{"formula": "SiH2I2* → SiH2I* + I* on Br-precovered, Si-terminated NbSi2(10-12) (6.5 Br/nm²)", "case": "slab area 1.53 × 10⁻¹⁴ cm² per cell", "xc": "rev-vdW-DF2", "remark": "the surface itself rearranges; the layer rearranges into a higher form than its reference, and a lower one may exist; the barrier may be too low, as DFT didn't follow the whole path", "I–Si distance in the transition state, breaking bond [Å]": 2.97, "magnitude of the TS imaginary frequency with the slab atoms held fixed [cm^-1]": 73, "q_ads(TS), net Bader charge [e]": -0.21, "E_ZPE(TS) − E_ZPE(IS) [eV]": -0.04}